DFT results

At the r2SCAN level, Si3Bi4 (space group P-43m) shows a ΔHf of 0.31 eV atom⁻¹.
At the mBEEF level, YCu2Ni2In (space group P-4m2, No. 115) (remark: doubtful: it includes the strain energy of another functional's geometry) shows a ΔHf of -0.35 eV atom⁻¹.
According to rSCAN, Cs4Au2SbP (space group Amm2, No. 38) (remark: doubtful: it includes the strain energy of another functional's geometry) has a ΔHf of -0.56 eV atom⁻¹.
According to PET-MAD-S 1.6 (machine-learned potential), ZnCdAs8 (space group P-1) has a ΔHf of -0.05 eV atom⁻¹.
Experimentally, MnSb (hexagonal, P63/mmc) has a formation enthalpy of -27.2 kJ/mol (298 K). According to SevenNet-l3i5 (machine-learned potential), manganese antimonide (space group Cmcm, No. 63) has a ΔHf of -0.04 eV atom⁻¹.
At the PBEsol level, Sc2CoIn (space group P4/mmm, No. 123) shows a ΔHf of -0.44 eV atom⁻¹.
At the PBEsol level, TaNi2Pd (space group Pmmn) shows a ΔHf of -0.37 eV atom⁻¹.
At the RPA@PBEsol level, MgCoIrSn (space group F-43m, No. 216) (remark: doubtful: it includes the strain energy of another functional's geometry) shows a ΔHf of -0.23 eV atom⁻¹.
At the PET-OMat-S+D3(BJ) (machine-learned potential) level, AuCoCl3 (space group Cmc21, No. 36) shows a ΔHf of -0.48 eV atom⁻¹.
According to PBEsol, V3SnGe5 (space group C2, No. 5) has a ΔHf of -0.17 eV atom⁻¹.
According to BEEF-vdW, Ni2AuAgSn4 (space group P2/m, No. 10) has a ΔHf of -0.13 eV atom⁻¹.
At the PBEsol level, PtNi2Si (space group I-4m2) shows a ΔHf of -0.48 eV atom⁻¹.
According to MACE-MPA-0 (machine-learned potential), Y4STe5 (space group C2/m) has a ΔHf of -1.47 eV atom⁻¹.
At the BLYP level, ruthenium tetraphosphide (space group C2221, No. 20) shows a ΔHf of -0.33 eV atom⁻¹.
At the PBEsol level, iron digermanide (space group P4/mmm, No. 123) (spins ferromagnetic) shows a ΔHf of -0.13 eV atom⁻¹.
According to r2SCAN+rVV10, ZrPtSnSe6 (space group P3m1) has a ΔHf of -0.82 eV atom⁻¹.
At the SevenNet-l3i5 (machine-learned potential) level, Au2Ag2Ga (space group C2/c, No. 15) shows a ΔHf of -0.09 eV atom⁻¹.
According to TM, Cu3Sn2Sb (space group P4/mmm, No. 123) (remark: doubtful: it includes the strain energy of another functional's geometry) has a ΔHf of 0.17 eV atom⁻¹.
According to optB88-vdW, C5H13Cl3N2Mn (space group P21, No. 4) (remark: doubtful: it includes the strain energy of another functional's geometry) has a ΔHf of -0.47 eV atom⁻¹.
According to r2SCAN, Sr2AgCuS2F2 (space group P-4m2, No. 115) has a ΔHf of -2.27 eV atom⁻¹.
At the HSE06 level, MgHg5SeTe5 (space group P3m1, No. 156) (remark: doubtful: it includes the strain energy of another functional's geometry) shows a ΔHf of -0.43 eV atom⁻¹.
At the r2SCAN level, Rb2InBiI6 (space group Fm-3m) shows a ΔHf of -1.13 eV atom⁻¹.
At the SCAN level, Mg3La3Pt2Ag (space group P-62m, No. 189) (remark: doubtful: it includes the strain energy of another functional's geometry) shows a ΔHf of -0.85 eV atom⁻¹.
According to SG4, Lu2Pt (space group Pnma, No. 62) (remark: doubtful: it includes the strain energy of another functional's geometry) has a ΔHf of -0.91 eV atom⁻¹.